DFT results

When AgCuIn2Se4 (space group I-42m, tetragonal) is calculated with r²SCAN+rVV10, the mean atoms-in-molecules (AIM) charge on Ag is 0.29 e, the mean atoms-in-molecules (AIM) charge on Cu is 0.42 e, the mean atoms-in-molecules (AIM) charge on In is 1.12 e and the mean atoms-in-molecules (AIM) charge on Se is -0.74 e.

When Sr3In2O5F2 (space group I4/mmm, tetragonal) is calculated with r2SCAN, the me* in the ab plane is 0.30 mₑ and the c-axis electron effective mass is 0.55 mₑ.